Simulation summary

2H-AlN, tungsten substitutional on aluminum, charge +1, spin 1, about C3v symmetry, nucleus: Al with 4 N at 1.86 to 1.92 Å, 2.96 Å from the atom with the most spin, mean of 3 alike by DD-PBE0 on HSE06 geometries -> quadrupole coupling eQVzz/h of ²⁷Al 6.05 MHz, net spin on the atom (in its Voronoi cell) 0.015 electrons
alpha-Al2O3 in R-3c, rhombohedral, interstitial nickel atom, charge +2, spin 1, about S6 symmetry, nucleus: Al with 6 O at 1.83 to 2.03 Å, 3.69 Å from the atom with the most spin, mean of 6 alike by PBEsol on HSE06 geometries -> quadrupole coupling eQVzz/h of ²⁷Al 2.63 MHz, net spin on the atom (in its Voronoi cell) 0.003 electrons